Q: What does HSE12 give for tetragonal InIr₄Sc₅ (P4/mmm)?
A: The calculated bandgap energy is 0.00 eV.